DFT results

Calculations on the reaction O-H* + SiH2(NEt2)2 → O-SiH(NEt2)2* + H2 (SiH2(NEt2)2 = bis(diethylamino)silane) on methylated amorphous SiO<sub>2</sub> with 2.8 Si-CH<sub>3</sub>/nm² and 1.4 OH/nm² (model of SiOCH) (simulation cell cross-section 1.45 nm²) with ωB97M-V//r2SCAN+rVV10 (remark: r2SCAN+rVV10 missed its lab check on barriers; one patch of a glass that a learned potential made; the slab may have a lower form) yield an activation energy from the adsorbed state of 1.64 eV and an E<sub>TS</sub> relative to the separated reactants of 0.58 eV.